Relaxed structures from a DFT study of S on As's site at the Al core of the 30° Shockley partial in AlAs (F-43m)

They can include metastable forms and reference structures, such as a clean host or a free molecule. Learned potentials proposed many of the starting structures, and made any amorphous part.

The defect in the dipole's cell (Al288As287S, charge +1), relaxed in r2SCAN:
576
Lattice="21.4726 -19.6914 0.9582 20.3661 19.6914 -0.876 0 0 16.0645" pbc="T T T"
As 12.513 9.424 -0.377
Al 14.85 10.231 -0.254
Al 28.768 10.235 -0.315
As 17.216 6.145 -0.206
As 24.184 6.132 -0.178
Al 26.495 6.947 -0.235
Al 19.542 6.952 -0.175
As 19.514 9.41 -0.187
As 26.465 9.403 -0.236
Al 21.836 10.222 -0.183
As 14.879 12.701 -0.227
Al 17.218 13.503 -0.152
Al 24.151 13.498 -0.177
Al 24.252 3.676 -0.123
As 21.837 12.682 -0.146
As 17.285 15.964 -0.06
As 24.173 15.957 -0.099
Al 15.238 0.418 0.037
Al 22.066 0.4 0.026
Al 19.62 16.803 -0.04
As 12.993 -0.46 0.126
Al 26.905 -2.861 0.221
Al 13.016 -2.924 0.281
As 29.352 -6.936 0.382
As 31.7 -3.558 0.374
Al 10.744 -6.309 0.465
Al 31.683 -6.069 0.475
As 10.779 -3.897 0.471
As 8.402 -7.015 0.593
Al 6.105 -2.9 0.712
Al 34.053 -2.831 0.822
As 6.15 -0.427 0.851
Al 3.913 0.446 0.959
As 41.285 -0.425 1.068
Al 38.998 0.422 1.132
As 4.237 2.889 1.208
S 34.278 -0.377 1.258
Al 6.598 3.69 1.273
As 6.655 6.151 1.374
Al 34.541 3.769 1.476
As 34.585 6.207 1.511
As 32.251 2.995 1.608
Al 9.001 6.939 1.554
Al 11.347 10.268 1.608
As 11.44 2.821 1.664
As 13.706 6.143 1.708
Al 29.951 7.008 1.653
As 29.939 9.452 1.675
As 9.598 -0.614 1.757
Al 13.763 3.682 1.783
Al 27.715 3.686 1.823
As 20.706 6.134 1.841
As 27.66 6.145 1.767
Al 23.023 6.948 1.83
Al 16.038 6.957 1.789
As 16.021 9.42 1.766
As 22.993 9.405 1.822
Al 18.352 10.227 1.82
Al 25.307 10.218 1.781
As 25.3 12.674 1.815
As 30.117 -0.428 1.899
As 18.456 2.863 1.89
As 25.416 2.859 1.89
Al 20.774 3.677 1.901
As 18.368 12.688 1.858
Al 20.692 13.507 1.873
Al 23.064 16.804 1.937
As 23.255 -0.422 2.036
Al 25.558 0.404 2
As 20.744 15.968 1.962
As 16.304 -0.414 2.101
Al 11.787 0.406 2.054
Al 18.607 0.41 2.053
As 18.766 -16.814 2.211
Al 21.084 -15.981 2.171
As 21.144 -13.524 2.248
As 21.08 -3.691 2.18
Al 16.438 -2.871 2.21
Al 23.396 -2.875 2.182
Al 16.531 -12.687 2.307
Al 23.469 -12.704 2.256
As 16.532 -10.235 2.332
As 23.493 -10.244 2.283
Al 18.846 -9.42 2.286
Al 25.821 -9.428 2.326
As 18.823 -6.964 2.268
As 25.815 -6.967 2.296
Al 21.139 -6.148 2.25
As 14.14 -3.707 2.308
As 28.1 -3.686 2.27
Al 30.418 -2.832 2.323
Al 32.222 0.678 2.341
Al 14.181 -6.166 2.351
Al 28.142 -6.146 2.367
Al 9.566 -3.016 2.397
As 30.497 -10.271 2.468
Al 11.894 -9.452 2.465
As 11.881 -7.004 2.497
As 32.84 -6.937 2.514
Al 7.241 -6.207 2.613
Al 35.177 -6.145 2.716
As 7.255 -3.755 2.67
Al 7.501 0.416 2.738
As 35.238 -3.658 2.815
Al 37.609 -2.888 2.908
As 2.843 -0.423 2.976
Al 0.555 0.423 3.036
As 37.801 -0.428 3.096
Al 35.529 0.401 3.259
As 7.819 2.827 3.267
As 35.657 2.863 3.438
Al 33.431 6.997 3.543
Al 10.188 3.594 3.606
As 10.181 6.079 3.591
As 12.512 9.423 3.64
Al 31.141 3.813 3.661
As 31.106 6.244 3.651
Al 12.511 6.944 3.693
Al 28.779 10.244 3.698
As 14.942 2.859 3.831
As 28.886 2.858 3.816
As 17.21 6.137 3.811
As 24.19 6.136 3.836
Al 19.537 6.949 3.843
Al 26.499 6.959 3.779
As 19.515 9.409 3.829
As 26.471 9.415 3.779
Al 14.844 10.244 3.758
Al 21.837 10.226 3.834
As 14.863 12.719 3.782
Al 24.165 13.509 3.839
As 21.946 2.858 3.917
Al 17.274 3.677 3.881
Al 24.252 3.679 3.891
As 21.848 12.688 3.87
Al 17.204 13.512 3.865
As 24.219 15.974 3.916
As 26.7 -0.422 4.035
Al 22.093 0.404 4.033
Al 29 0.385 3.952
As 17.258 15.974 3.963
Al 19.593 16.804 3.979
As 19.794 -0.419 4.053
Al 15.083 0.41 4.076
As 22.223 -16.809 4.174
Al 17.61 -15.992 4.231
Al 24.556 -15.98 4.183
As 17.608 -3.696 4.213
As 24.576 -3.696 4.212
Al 19.914 -2.873 4.179
Al 26.897 -2.869 4.247
As 12.746 -0.427 4.191
As 17.666 -13.53 4.301
As 24.627 -13.521 4.267
Al 19.985 -12.705 4.264
Al 26.961 -12.706 4.331
As 20.001 -10.244 4.291
As 26.996 -10.241 4.347
Al 22.323 -9.426 4.287
As 15.355 -6.976 4.343
As 22.307 -6.967 4.267
Al 17.663 -6.152 4.278
Al 24.632 -6.154 4.291
Al 12.957 -2.883 4.301
As 13.07 -10.254 4.442
Al 15.376 -9.429 4.353
As 29.344 -6.947 4.4
As 31.705 -3.594 4.389
Al 29.33 -9.425 4.453
Al 10.69 -6.149 4.489
Al 31.672 -6.086 4.493
As 10.646 -3.658 4.502
As 8.395 -6.995 4.608
Al 6.176 -2.898 4.723
Al 34.074 -2.866 4.848
As 6.435 -0.432 4.818
Al 4.095 0.414 4.946
Al 32.301 0.654 4.927
As 41.201 -0.421 5.089
Al 38.909 0.421 5.168
As 4.266 2.871 5.216
As 34.433 -0.458 5.267
Al 6.615 3.678 5.273
As 6.663 6.142 5.378
Al 34.562 3.755 5.487
As 34.595 6.2 5.53
As 32.277 2.993 5.644
Al 9.004 6.936 5.564
Al 11.345 10.265 5.625
As 11.395 2.791 5.706
As 13.693 6.124 5.728
Al 29.95 7.009 5.68
As 29.938 9.453 5.692
Al 13.739 3.657 5.809
Al 27.71 3.687 5.812
As 27.658 6.146 5.778
Al 23.024 6.946 5.845
Al 16.028 6.951 5.803
As 16.015 9.417 5.776
As 22.991 9.403 5.837
Al 18.347 10.226 5.833
Al 25.306 10.214 5.798
As 25.294 12.669 5.836
As 18.461 2.863 5.904
As 25.412 2.859 5.901
Al 20.778 3.677 5.916
As 20.708 6.134 5.856
As 18.365 12.688 5.867
Al 20.69 13.509 5.884
Al 23.065 16.81 5.937
As 30.279 -0.369 5.951
Al 18.621 0.409 6.036
Al 25.534 0.403 6.028
As 20.745 15.971 5.966
As 16.324 -0.421 6.053
As 23.237 -0.424 6.061
As 18.741 -16.813 6.229
Al 21.065 -15.982 6.189
As 21.077 -3.692 6.202
Al 16.439 -2.876 6.209
Al 23.392 -2.877 6.202
As 21.138 -13.523 6.265
Al 16.534 -12.685 6.326
Al 23.462 -12.698 6.273
As 23.492 -10.238 6.299
Al 18.847 -9.419 6.306
Al 25.821 -9.423 6.344
As 18.822 -6.963 6.29
As 25.82 -6.96 6.313
Al 21.138 -6.149 6.27
As 14.141 -3.715 6.286
As 28.122 -3.668 6.285
Al 30.447 -2.8 6.326
Al 11.656 0.391 6.273
As 16.533 -10.232 6.355
Al 11.894 -9.457 6.449
As 11.883 -7.01 6.444
Al 14.186 -6.172 6.351
Al 28.149 -6.134 6.384
As 30.496 -10.277 6.482
As 32.836 -6.946 6.533
Al 7.236 -6.219 6.641
Al 9.537 -3.013 6.635
As 7.232 -3.772 6.724
Al 35.177 -6.161 6.757
As 35.228 -3.698 6.867
Al 37.581 -2.88 6.943
As 2.862 -0.414 6.919
Al 0.564 0.422 7.002
Al 7.367 0.441 6.961
As 37.773 -0.422 7.179
As 9.539 -0.606 7.257
Al 35.484 0.438 7.324
As 7.779 2.86 7.305
As 35.664 2.894 7.477
Al 10.165 3.611 7.637
As 10.172 6.09 7.61
Al 33.427 7.003 7.557
Al 31.115 3.757 7.663
As 31.114 6.206 7.663
Al 12.506 6.945 7.71
As 12.512 9.421 7.656
Al 28.77 10.232 7.715
As 14.964 2.861 7.843
As 28.851 2.884 7.825
As 17.214 6.147 7.825
Al 26.497 6.946 7.797
As 19.512 9.411 7.844
As 26.465 9.402 7.795
Al 14.849 10.231 7.779
Al 21.834 10.224 7.849
As 14.876 12.696 7.806
Al 29.027 0.438 7.909
As 21.944 2.855 7.935
Al 17.284 3.691 7.892
Al 24.254 3.675 7.908
As 24.186 6.131 7.853
Al 19.54 6.953 7.857
As 21.834 12.683 7.886
Al 17.21 13.508 7.88
Al 24.149 13.499 7.855
As 24.17 15.958 7.933
As 26.73 -0.413 8.027
As 17.275 15.97 7.972
Al 19.609 16.806 7.993
As 19.759 -0.416 8.076
Al 15.238 0.418 8.07
Al 22.068 0.4 8.055
As 22.225 -16.811 8.18
Al 24.559 -15.984 8.186
As 17.59 -3.69 8.232
As 24.583 -3.691 8.226
Al 19.901 -2.871 8.196
As 12.993 -0.46 8.158
Al 17.608 -15.982 8.26
As 17.672 -13.523 8.321
As 24.629 -13.524 8.274
Al 19.987 -12.701 8.283
Al 26.965 -12.718 8.34
As 20.006 -10.242 8.309
Al 22.325 -9.424 8.305
As 22.312 -6.965 8.283
Al 17.652 -6.148 8.296
Al 24.635 -6.149 8.306
Al 13.016 -2.924 8.313
Al 26.905 -2.862 8.255
As 26.995 -10.25 8.361
Al 15.365 -9.424 8.37
As 15.339 -6.967 8.362
As 29.34 -6.952 8.416
As 31.691 -3.599 8.405
As 13.05 -10.234 8.458
Al 29.329 -9.43 8.467
Al 10.745 -6.31 8.498
Al 31.667 -6.085 8.508
As 10.779 -3.898 8.504
As 8.403 -7.017 8.624
Al 6.103 -2.901 8.744
Al 34.043 -2.823 8.867
As 6.146 -0.427 8.883
Al 3.906 0.445 8.991
As 41.275 -0.422 9.102
Al 38.979 0.414 9.172
As 4.234 2.888 9.241
As 34.218 -0.38 9.273
Al 6.595 3.688 9.306
As 6.653 6.149 9.406
Al 34.541 3.751 9.513
As 34.587 6.197 9.546
Al 8.999 6.936 9.587
Al 11.345 10.266 9.642
As 11.439 2.821 9.697
As 32.236 3.017 9.661
As 13.705 6.142 9.741
Al 29.953 7.008 9.684
As 29.939 9.452 9.705
As 9.596 -0.614 9.789
Al 13.763 3.682 9.816
As 27.662 6.144 9.798
Al 16.037 6.958 9.822
As 16.02 9.42 9.8
Al 25.308 10.217 9.812
As 25.299 12.674 9.845
As 30.081 -0.427 9.945
As 18.456 2.864 9.921
As 25.417 2.858 9.921
Al 20.775 3.677 9.932
Al 27.717 3.685 9.854
As 20.706 6.134 9.872
Al 23.024 6.947 9.861
As 22.993 9.405 9.852
Al 18.351 10.228 9.852
As 18.366 12.689 9.889
Al 20.69 13.509 9.905
Al 25.557 0.403 10.029
As 20.741 15.97 9.992
Al 23.062 16.804 9.969
As 16.305 -0.414 10.133
As 23.254 -0.422 10.066
Al 11.786 0.405 10.086
Al 18.608 0.41 10.084
As 18.757 -16.816 10.245
Al 21.074 -15.984 10.205
As 21.079 -3.691 10.212
Al 16.438 -2.871 10.242
Al 23.396 -2.875 10.214
As 21.143 -13.525 10.281
Al 16.528 -12.688 10.342
Al 23.467 -12.706 10.289
As 23.491 -10.246 10.315
Al 18.846 -9.42 10.319
As 18.823 -6.963 10.301
As 25.811 -6.97 10.329
Al 21.139 -6.148 10.283
As 14.14 -3.707 10.341
As 28.096 -3.689 10.303
Al 30.414 -2.829 10.336
Al 32.213 0.668 10.329
As 16.532 -10.234 10.366
Al 25.818 -9.431 10.358
Al 14.182 -6.166 10.383
Al 28.138 -6.148 10.398
Al 9.565 -3.016 10.429
As 30.495 -10.276 10.501
Al 11.896 -9.454 10.498
As 11.882 -7.006 10.53
As 32.839 -6.945 10.547
Al 7.242 -6.208 10.644
As 7.255 -3.757 10.7
Al 35.181 -6.16 10.763
Al 7.5 0.416 10.769
As 35.24 -3.696 10.855
Al 37.594 -2.887 10.946
As 2.839 -0.422 11.01
Al 0.548 0.421 11.07
As 37.808 -0.432 11.157
Al 35.511 0.377 11.277
As 7.818 2.827 11.299
As 35.662 2.855 11.484
Al 10.188 3.594 11.639
As 10.181 6.079 11.624
Al 33.433 6.992 11.575
Al 31.134 3.83 11.695
As 31.102 6.26 11.691
Al 12.51 6.943 11.727
As 12.512 9.422 11.674
Al 28.78 10.243 11.73
As 17.211 6.136 11.843
Al 26.501 6.959 11.81
As 26.471 9.415 11.81
Al 14.846 10.238 11.798
As 14.868 12.709 11.828
As 14.942 2.859 11.863
As 21.946 2.858 11.949
As 28.883 2.862 11.85
Al 17.275 3.677 11.913
Al 24.253 3.678 11.922
As 24.191 6.135 11.867
Al 19.538 6.948 11.875
As 19.516 9.409 11.86
Al 21.838 10.225 11.865
As 21.848 12.687 11.901
Al 17.206 13.507 11.899
Al 24.166 13.508 11.87
As 24.22 15.974 11.946
Al 28.978 0.387 11.982
As 17.264 15.969 11.992
Al 19.596 16.803 12.013
As 19.795 -0.418 12.085
As 26.682 -0.422 12.072
Al 15.083 0.41 12.108
Al 22.094 0.403 12.065
As 22.22 -16.81 12.207
Al 24.552 -15.981 12.215
As 17.608 -3.696 12.246
As 24.574 -3.697 12.245
Al 19.914 -2.873 12.212
As 12.746 -0.428 12.223
Al 17.599 -15.992 12.266
As 17.668 -13.529 12.334
As 24.626 -13.521 12.3
Al 19.984 -12.704 12.296
As 20.001 -10.244 12.324
Al 22.322 -9.426 12.32
As 22.306 -6.967 12.3
Al 17.663 -6.152 12.311
Al 24.631 -6.154 12.323
Al 12.957 -2.883 12.334
Al 26.894 -2.868 12.276
Al 26.96 -12.706 12.363
As 26.995 -10.241 12.379
Al 15.376 -9.429 12.386
As 15.355 -6.976 12.376
As 29.344 -6.946 12.431
As 31.702 -3.587 12.413
As 13.071 -10.258 12.476
Al 29.33 -9.423 12.484
Al 10.69 -6.149 12.521
Al 31.671 -6.079 12.518
As 10.645 -3.658 12.534
As 8.395 -6.995 12.64
Al 6.177 -2.899 12.754
As 6.436 -0.432 12.849
Al 34.072 -2.853 12.86
Al 32.263 0.676 12.919
Al 4.096 0.415 12.977
As 41.207 -0.423 13.134
Al 38.913 0.417 13.198
As 4.267 2.872 13.247
As 34.388 -0.444 13.337
Al 6.616 3.679 13.305
As 6.664 6.144 13.41
Al 34.56 3.746 13.512
As 34.596 6.193 13.568
Al 9.005 6.939 13.596
As 11.395 2.791 13.738
As 32.27 3.004 13.675
Al 29.947 7.015 13.717
As 29.936 9.458 13.728
Al 11.347 10.272 13.657
Al 13.739 3.657 13.841
Al 27.707 3.69 13.842
As 13.694 6.124 13.76
As 27.657 6.148 13.812
Al 16.03 6.947 13.837
As 16.018 9.412 13.813
Al 25.306 10.213 13.83
As 18.462 2.863 13.936
As 25.409 2.86 13.935
Al 20.778 3.677 13.948
As 20.708 6.133 13.888
Al 23.025 6.946 13.876
As 22.992 9.403 13.869
Al 18.35 10.222 13.866
As 18.37 12.684 13.9
As 25.295 12.668 13.867
Al 20.694 13.506 13.916
As 30.263 -0.355 13.981
As 20.75 15.968 13.997
Al 23.07 16.809 13.969
As 16.325 -0.421 14.085
As 23.233 -0.424 14.098
Al 18.622 0.409 14.068
Al 25.528 0.404 14.064
Al 21.064 -15.983 14.223
As 21.076 -3.693 14.235
Al 16.439 -2.876 14.241
Al 23.391 -2.877 14.234
As 18.741 -16.817 14.262
As 21.138 -13.524 14.297
Al 23.463 -12.698 14.306
As 23.493 -10.238 14.331
Al 18.846 -9.42 14.338
As 18.821 -6.964 14.323
As 25.822 -6.959 14.345
Al 21.138 -6.149 14.302
As 14.141 -3.714 14.318
As 28.123 -3.665 14.316
Al 30.442 -2.78 14.337
Al 11.656 0.391 14.305
Al 16.533 -12.687 14.357
As 16.533 -10.234 14.388
Al 25.822 -9.422 14.377
Al 14.185 -6.171 14.383
Al 28.151 -6.13 14.413
As 30.498 -10.272 14.514
Al 11.893 -9.455 14.48
As 11.883 -7.01 14.475
As 32.838 -6.934 14.563
Al 7.237 -6.219 14.673
Al 9.537 -3.012 14.667
Al 35.179 -6.155 14.793
As 7.232 -3.772 14.755
As 35.236 -3.672 14.891
Al 37.6 -2.889 14.972
As 2.872 -0.415 14.953
Al 0.576 0.423 15.035
Al 7.368 0.441 14.992
As 37.771 -0.431 15.227
As 9.54 -0.605 15.289
Al 35.488 0.419 15.345
As 7.78 2.862 15.336
As 35.649 2.868 15.524
As 10.173 6.092 15.642
Al 33.423 7.007 15.583
Al 10.166 3.612 15.669
Al 31.11 3.759 15.683
As 31.112 6.207 15.7
Al 12.508 6.946 15.742
Al 29.023 0.442 15.935
As 14.965 2.861 15.876
As 28.847 2.888 15.859
Al 17.285 3.689 15.925
As 21.943 2.856 15.969
As 19.758 -0.416 16.11
As 26.73 -0.412 16.065
As 22.231 -16.81 16.212
Al 24.564 -15.981 16.218
Al 19.9 -2.871 16.229
Al 17.605 -15.997 16.292
As 24.632 -13.521 16.306
Al 19.984 -12.707 16.314
As 20.004 -10.246 16.341
Al 22.324 -9.426 16.337
As 22.312 -6.966 16.315
Al 17.651 -6.148 16.329
Al 24.635 -6.149 16.338
As 17.589 -3.69 16.264
As 24.584 -3.691 16.259
As 17.666 -13.534 16.352
Al 26.969 -12.713 16.372
As 27.001 -10.243 16.393
Al 15.364 -9.424 16.402
As 15.338 -6.967 16.395
As 13.049 -10.232 16.49
Al 29.336 -9.419 16.499
